Computed values

## Sr2PtN2 (I4/mmm)
r²SCAN results
net moment: 0.00 μB per atom

## tetragonal FeNi₁₅Cu₄ (P4/mmm, #123)
r²SCAN results
net moment: 0.61 μB per atom

## orthorhombic VRh₂Pt₃ (Fddd, #70)
r²SCAN results
net moment: 0.06 μB per atom

## KMoF6 (Immm)
r2SCAN+U results
net moment: 0.12 μB per atom

## triclinic CuPtF₆ (P1̄, #2)
r²SCAN results
net moment: 0.12 μB per atom

## NbMnGa (Imma)
r²SCAN results
net moment: 0.00 μB per atom

## monoclinic K₆O₃F (P2₁/m, #11)
r²SCAN results
net moment: 0.10 μB per atom

## HfNi5 (Cmmm)
r²SCAN results
net moment: 0.20 μB per atom

## La2Ga2Si (Cmcm)
r²SCAN results
net moment: 0.10 μB per atom

## Rb2NiHCl6 (C2/m)
r2SCAN+U+rVV10 results
net moment: 0.00 μB per atom

## triclinic C₁₂H₂₀Ca₂CuN₆O₂₂ (P1̄, #2)
r2SCAN+U+rVV10 results
net moment: 0.02 μB per atom

## monoclinic Rb₈Rh₃O₈ (C2/m, #12)
r2SCAN+rVV10 results
net moment: 0.12 μB per atom